K3LiPu2O6 [C2/m]
functional: r²SCAN
distance between the nearest plutonium and oxygen atoms: 2.23 Å
distance between the nearest lithium and oxygen atoms: 2.36 Å
distance between the nearest potassium and oxygen atoms: 2.67 Å

C14H13N3O [P21]
functional: HSE
calculated lowest direct bandgap: 3.61 eV
calculated energy gap including spin-orbit interaction: 3.61 eV

CaPdF6 [R-3m]
functional: r²SCAN
non-SOC r2SCAN band gap: 2.38 eV

Tb2Co(SO4)2(TeO3)2 [P-1]
functional: HSE
remark: 4f moments left out
largest sphere-integrated Co moment magnitude: 2.63 μ_B